Computed values

HSE06 + transition-state theory with r2SCAN prefactors predicts that missing oxygen atom in amorphous Ga-Zn oxide with an Ga-to-Zn atomic ratio of 2:1 (S8 (168-atom structural model)) (remark: a learned potential made the glass; not checked against measurements; corrected for the glass's own relaxation) has an activation energy for defect diffusion (charge +2, 100–400 °C) of 1.41 eV and a log10 D_0 (cm²/s), q = +2, 100–400 °C of -2.4. HSE06 + transition-state theory with r2SCAN prefactors gives interstitial H in amorphous In-Zn-O with an In/Zn atomic ratio of 5/1 (S2 (174-atom structural model)) (remark: a learned potential made the glass; the activation energy is too high, to judge by measurements) an activation energy for defect diffusion (charge +1, 100–400 °C) of 1.05 eV and a log10 D_0 (cm²/s), q = +1, 100–400 °C of -1.4. DD-PBE0 + transition-state theory with r2SCAN prefactors predicts that interstitial H in amorphous In-Ga-Zn-O with an In:Ga:Zn atomic ratio of 2:1:2 (mean over samples) (remark: a learned potential made the glass; the activation energy is too high, to judge by measurements) has an activation energy for defect diffusion (charge +1, 100–400 °C) of 1.28 eV. r2SCAN + transition-state theory gives oxygen vacancy in amorphous In–Ga–Zn–O (In:Ga:Zn = 1:1:4) (mean over samples) (remark: a learned potential made the glass; not checked against measurements) an activation energy for defect diffusion (charge +2, 100–400 °C) of 1.39 eV. HISS + transition-state theory with r2SCAN prefactors predicts that interstitial H in amorphous In-Ga oxide (In:Ga = 1:5) (180-atom sample no. 6) (remark: a learned potential made the glass; the activation energy is too high, to judge by measurements) has an activation energy for defect diffusion (charge +1, 100–400 °C) of 1.56 eV and a log10 D_0 (cm²/s), q = +1, 100–400 °C of -0.9. r2SCAN + transition-state theory gives H_i in amorphous Ga₂O₃ (S8 (180-atom structural model)) (remark: a learned potential made the glass; the activation energy is too high, to judge by measurements) an activation energy for defect diffusion (charge +1, 100–400 °C) of 1.29 eV and a log10 D_0 (cm²/s), q = +1, 100–400 °C of -1.8. HSE06 (relaxed in HSE06) + transition-state theory with r2SCAN prefactors predicts that interstitial H in amorphous Ga-Zn-O with an Ga/Zn atomic ratio of 1/5 (S3 (150-atom structural model)) (remark: a learned potential made the glass; the activation energy is too high, to judge by measurements) has an activation energy for defect diffusion (charge +1, 100–400 °C) of 0.96 eV and a log10 D_0 (cm²/s), q = +1, 100–400 °C of -1.6. HSE06 (relaxed in HSE06) + transition-state theory with r2SCAN prefactors gives oxygen vacancy in amorphous In–Ga–Zn–O (In:Ga:Zn = 4:2:3) (S5 (168-atom structural model)) (remark: a learned potential made the glass; not checked against measurements) an activation energy for defect diffusion (charge +2, 100–400 °C) of 1.56 eV and a log10 D_0 (cm²/s), q = +2, 100–400 °C of -0.9.